First-principles data

DFT (PBEsol) run on ordered W₀.₅Mo₀.₅S₂, 2D sheet, +0.8% uniaxial strain along a shortest lattice vector finished: ionization energy = 5.9 eV
PBE+rVV10L run on MgSnS2, sheet, +4% uniaxial strain along a shortest lattice vector, other dimensions held (remark: doubtful) finished: ionization energy = 6.1 eV
WC run on tin monoxide (SnO), 2D sheet, +1.2% biaxial strain in its plane finished: ionization energy = 5.3 eV
DFT (PBE) run on AgP₂BiSe₆, 2D sheet (remark: doubtful) finished: ionization energy = 5.7 eV
optB88-vdW run on GeSb₂SeTe₃, 2D sheet, +2% biaxial strain in its plane (remark: doubtful) finished: ionization energy = 4.9 eV
DFT (PBE) run on boron nitride (BN), 2D sheet, +1% biaxial strain in its plane finished: ionization energy = 5.9 eV
HSE06@PBE run on SnSSe, 2D sheet, +1% biaxial strain in its plane (remark: doubtful) finished: ionization energy = 6.9 eV
DFT (PBE) run on BiSbSe₃, 2D sheet (remark: doubtful) finished: ionization energy = 5.7 eV
DFT (PBEsol) run on zirconium disulfide (ZrS₂), 2D sheet, +4.8% uniaxial strain in its plane, at right angles to a shortest lattice vector, other dimensions held finished: ionization energy = 6.4 eV
LAK run on SnBiSbTe₄, 2D sheet finished: ionization energy = 5.1 eV
HSE06@PBE run on BiSbS3, sheet (remark: doubtful) finished: ionization energy = 6.6 eV
r2SCAN meta-GGA run on ordered WS₀.₅Se₁.₅, 2D sheet (remark: doubtful) finished: ionization energy = 5.6 eV
HSE03 run on W₂MoS₄Se₂, 2D sheet, +3% biaxial strain in its plane (remark: doubtful) finished: ionization energy = 6.0 eV
LAK run on GaSe, sheet finished: ionization energy = 6.0 eV
DFT (PBE) run on tungsten disulfide (WS₂), 2D sheet, +0.8% uniaxial strain in its plane, at right angles to a shortest lattice vector finished: ionization energy = 5.7 eV
DFT (PBEsol) run on stannous sulfate (SnSO₄), 2D sheet, +0.5% biaxial strain in its plane finished: ionization energy = 8.0 eV